Calculations on the complex formed by a C atom occupying a N lattice site and a P atom occupying a Si lattice site in β-silicon nitride (most favourable atomic arrangement for each defect charge) with HSE (remark: not checked against measurements) yield a relaxation volume in charge state 0 of 0.0 Å3, a slope of the defect formation energy versus biaxial strain in the (001) plane (tensile positive) for charge state 0 of 13 meV/%, a strain derivative of the defect formation energy for uniaxial stress along [100] (tensile strain positive), charge state 0, minimum over defect orientations of -21 meV/% and a maximum ∂E_form/∂ε over orientations, uniaxial tension along [100] with lateral relaxation, charge state 0 of 47 meV/%.
Calculations on an adsorbed ruthenium cluster of 3 atoms on clean α-Al2O3(0001) (minimum-energy piled-up or vertical arrangement) with r2SCAN+rVV10 yield a shortest Ru-Ru internuclear distance in the cluster of 2.31 Å, a closest contact with a surface O atom of 2.11 Å, a qB(cluster) of -0.04 e, a cluster net spin magnetic moment from Hirshfeld analysis of 6.0 μ_B and an adhesion energy relative to the free cluster frozen in its supported geometry (positive = bound) of 3.84 eV.
With r2SCAN+rVV10//rev-vdW-DF2, we obtain for the loss of H from cyclo[CH2CH2CHCHCH](a) to yield CpH(a) + H(a) on Mo3Si (Si-terminated (110) surface) (remark: not checked against measurements) a ΔEr (each adsorbed species calculated separately) of 0.28 eV.
With GGA-PBEsol, we obtain for vacancy-assisted diffusion of substitutional Al on B sites in c-boron nitride (path: the lowest for long-range travel, charge -3) (remark: not checked against measurements) an activation barrier for hopping of 3.10 eV.
With PBE0-D3(BJ)/SMD//B3LYP-D4, we obtain for the rupture of the silicon–silicon bond in a Si(OH)3-SiH3 cluster representing silicon by HF together with acetic acid in aqueous medium (reactants plus 3 explicit H2O, preformed etchant complex conc. 1 M, associative mechanism) (remark: this method missed its lab check) a ΔG of the reactant complex vs. separated reactants (25 °C) of 10.6 kJ/mol, a Gibbs free energy change at 25 °C from the separated reactants to transition state 1 (Si-F bond-forming step) of 51.0 kJ/mol, a relative Gibbs energy of the intermediate adduct (25 °C, separated reactants taken as zero) of 39.1 kJ/mol, a TS2 free energy referenced to the infinitely separated reactants (Si–Si bond rupture and H transfer, 25 °C) of 70.1 kJ/mol and a ΔG(separated reactants → product complex) at 25 °C of -100.5 kJ/mol.
Calculations on S at the coincidence-site interface formed by Cu(111) and 3C-SiC(-1-1-1) with C termination (0.72 nm² of interface per solute atom, surface cell ratio 13:9, relative rotation 13.9°, residual SiC strain -1.4% / -1.4%) with GGA-PBEsol (remark: not checked against measurements; an idealized interface, with no sites tried inside the SiC) yield a lowest segregation energy, referenced to a substitutional site in bulk Cu (negative values favour segregation) of -0.97 eV.
Calculations on the gas-phase reaction AsH3 + NH3 → AsH2(NH2) + H2 with PBE0-D3(BJ) (remark: not checked against measurements; the barrier from the reactants' complex may be much higher) yield a one-step activation enthalpy at 298 K relative to the separated reactants of 226.3 kJ/mol and an entropic term ΔS‡ of the one-step barrier at 298 K and 1 bar, measured from separated reactants of -134 J/(mol K).
With rev-vdW-DF2//r2SCAN+rVV10, we obtain for the etch step (*Si)3SiCl + H2O(g) + H2O(g) → (*Si)3Si(OH) + HCl(g) + H2O(g) (H2O replacing Cl, with a second H2O as the proton's relay) on Si(111) whose top-layer Si atoms each carry one Cl (1.15 nm² slab cell) (remark: not checked against measurements) a combined adsorption energy of the two reactant molecules before reaction (negative = exothermic) of -0.43 eV, an energy of the separated products relative to the separated reactants of 0.12 eV, an energy change from the separated reactants to the products as adsorbed, desorption not included of -0.50 eV and a co-desorption energy of the two gaseous products of 0.62 eV.
Calculations on an isolated pair of neutral V and Zn atoms (lowest electronic state found, relative to the separate atoms) with scalar-relativistic PBE0 (remark: not checked against measurements) yield a V(r = 1.2 Å) of 36.34 eV, a V(r = 1.3 Å) of 24.07 eV, a V(r = 1.4 Å) of 16.21 eV, a V(r = 1.5 Å) of 11.01 eV, a V(r = 1.6 Å) of 7.495 eV and a V(r = 1.8 Å) of 3.409 eV.
Calculations on beta′-ZnAg (space group Pm-3m) with r²SCAN (remark: not checked against measurements) yield a squared Drude plasma energy of 93.4 eV².
With HSE06 ΔSCF on r2SCAN geometries, we obtain for a Si atom occupying a Sn lattice site in cassiterite (tin dioxide) (charge 0, atom: Sn with 6 O at 2.04 to 2.11 Å, 3.1 Å from the defect) (remark: such values missed their lab check, which had only other elements) a Sn 3d core-level shift relative to the perfect crystal of 0.14 eV.
With r2SCAN+rVV10, we obtain for isolated Ta atom on defective free-standing ML 1T-HfSe2 (one V_Se, upper Se sublayer) (adsorbed from below) a q_Bader(Ta) of 0.60 e, a shortest Ta-Se distance of 2.45 Å and a shortest Ta-Hf distance of 2.93 Å.